compound; symmetry; system; theory; remark; result
MgPd2Ga; Fm-3m; -; DFT-LDA; -; V/N 14.3 Å^3/atom
ordered In0.8Ga0.2As; I-4; -; SCAN; doubtful: it includes the strain energy of another functional's geometry; formation energy from the elements -0.34 eV/atom
InGa6As5Sb2; Imm2; +2% biaxial (001) strain at constant perpendicular cell length; HSE06 hybrid DFT; -; theoretical electronic band gap 0.29 eV
TiS; P63/mmc; -; vdW-DF3-opt1; -; frequency of the lowest Γ-point optical mode (negative values denote imaginary frequencies) 250.4 1/cm
BaCo2F6; P-31m; -; r2SCAN meta-GGA; -; net magnetic moment μ 0.67 μ_B/atom
SrTa2S6; P-31m; -; r2SCAN meta-GGA; -; "density ρ 4.750 g/cc; nearest-neighbor distance averaged over all atoms 2.502 angstrom; length of lattice vector a 6.336 angstrom; c 6.453 angstrom; average distance between S and its 2 nearest neighbours 2.439 angstrom"
Lu2RuAgC; P4/mmm; -; DFT-LDA; -; electronic DOS in a window of about ±0.2 eV centered on the Fermi energy 0.481 states/eV per atom
K2MgI4; I4/mmm; -; DFT (PBEsol); -; "average electronic part of the relative permittivity 3.445; static refractive index n(0) averaged over directions 1.856; extraordinary minus ordinary refractive index -0.034"
NiCu7; Fm-3m; lattice parameters set to PdCu7 values; DFT (PBEsol); -; "electronic DOS in a window of about ±0.2 eV centered on the Fermi energy 0.345 states/eV per atom; largest local magnetic moment (spin contribution) 0.000 μB"
BaMnSO; P2_1/m; -; HSE06 hybrid DFT; -; "minimum first-shell coordination distance d_min of Mn 1.988 angstrom; largest Mn–ligand distance in the first coordination shell 1.988 angstrom"
PbCd2SeTe2; Cm; -0.75% uniaxial strain along [010]; DFT (PBEsol); -; "strain energy 0.193 meV per atom; σ_uniaxial (tensile > 0) -0.232 GPa"
LiYPtSi; F-43m; -; WC; -; harmonic mean of the directional hole effective masses 0.283 m_0
YCoSi; P4/nmm; -; HISS; doubtful: it relaxed to a cell whose proportions differ from the given one's by over 8%; V/N 18.6 Å^3/atom
BeCN2; I-4m2; -; AFQMC; -; E_coh 5.684 eV/atom
TiAg2Sb; P4/mmm; lattice parameters set to TiCu2Sb values; HISS; -; "electronic DOS in a window of about ±0.2 eV centered on the Fermi energy 0.323 states/eV per atom; ⟨vF⟩ 6.046 10⁵ m/s"
Au10CoNi; I4/mmm; -; AM05; not the ground state; net magnetic moment μ 0.18 μ_B/atom
RbNaMgSe2; I-4m2; -; PET-OMat-S (machine-learned potential); -; formation energy from the elements -1.14 eV/atom
YZrAl6; P-6m2; -; r²SCAN+SOC; -; V/N 18.2 Å^3/atom
LaIn4AgS8; R3m; -; HSE06 hybrid DFT; -; formation energy from the elements -0.89 eV/atom
K3AgBr3I; Cm; -; DFT (PBEsol); -; "Voigt–Reuss–Hill shear modulus 6.22 GPa; Hill-averaged Young's modulus 16.21 GPa; VRH Poisson's ratio 0.302; polycrystalline P-wave velocity 2.499 km/s; polycrystalline shear wave velocity 1.331 km/s"
Cr3Co6In2Ga; Immm; -; DFT (PBEsol); -; "electronic DOS in a window of about ±0.4 eV centered on the Fermi energy 1.073 states/eV per atom; spin polarization ratio near the Fermi energy 69.81 %; maximum zone-centre phonon frequency ω_max of the modelled cell 273.3 1/cm; largest local magnetic moment (spin contribution) 1.817 μB; energy relative to the composition-weighted average of CrCo2In and CrCo2Ga in their Fm-3m forms 1.921 meV per atom"
RhPdAs; F-43m; -; PET-OMat-S (machine-learned potential); -; "Voigt–Reuss–Hill shear modulus 39.60 GPa; Hill-averaged Young's modulus 109.1 GPa; single-crystal elastic constant C11 191.2 GPa; single-crystal elastic constant C12 128.1 GPa; single-crystal elastic constant C44 46.11 GPa; VRH Poisson's ratio 0.378"
TiPdGe; Pnma; -; PET-OMAD-S (machine-learned potential); without LO-TO splitting; highest Γ-point phonon frequency 283 1/cm
MnP-type nickel germanide; -; +1.6% biaxial (010) strain at constant perpendicular cell length; MACE-MPA-0 (machine-learned potential); without LO-TO splitting; highest Γ-point phonon frequency 238 1/cm